Computed values

Formula & Symmetry & Case & Method & Remark & Result \\
\hline
Pd$_{2}$Si & P$\bar{6}$2m, #189 & (20$\bar{2}$1) facet, outer planes as cut: Si/Pd/Pd/Pd at depths of 0.0/0.1/0.7/1.4 Å & rev-vdW-DF2 & not checked against measurements; the surface reconstructs far from this termination & surface formation energy (at mid-range chemical potentials) 1.77 J m-2; surface formation energy (Si-poor limit) 1.82 J m-2; surface formation energy (Si-rich limit) 1.73 J m-2 \\
isolated slab with 3 metal-atom layers built from bulk P21/c ZrO$_{2}$ in the ($\bar{1}$11) orientation & - & in-plane lattice relaxed, with areas as cut, bare & HSE06 on r2SCAN+rVV10 geometries & not checked against measurements & surface formation energy (mean of both faces) 0.99 J m-2; ΔE vs. bulk monoclinic (P21/c) 457.3 meV per cation; absolute value of the vacuum-level discontinuity across the film 0.00 eV \\